First-principles data

formula	symmetry	theory	remark	energy of formation [eV/atom]
tetragonal Mg4RhCu intermetallic	P4/mmm	r2SCAN-L	-	-0.2
Cd3STe2	Imm2	DFT (PBEsol)	-	-0.5
Ti3Rh	Cmcm	DFT-LDA	-	-0.5
hexagonal hafnium tantalum vanadium nitride HfTa2V3N6	P-6m2	HSE06 hybrid DFT	-	-1.2
In5AlP6	P3m1	DFT-LDA	-	-0.3
monoclinic ordered Ba1.5Sr0.5Ag2Te3	Cm	PET-OMAD-S (machine-learned potential)	-	-1.0
monoclinic AlGa3N2SbP	Cm	revTPSS	doubtful: it includes the strain energy of another functional's geometry	-0.1
Ga3P2As	C2/m	DFT (PBEsol)	-	-0.2
trigonal hafnium titanium nitride HfTiN	P3m1	r2SCAN meta-GGA	-	-1.4
orthorhombic Ca2Sn3 intermetallic	Immm	SOGGA	-	-0.6
monoclinic La3Pt6CuAu2 intermetallic	C2/m	DFT (PBEsol)	-	-0.7
tetragonal gold bismuth selenide Au3BiSe4	I-42m	r2SCAN+rVV10	-	0.1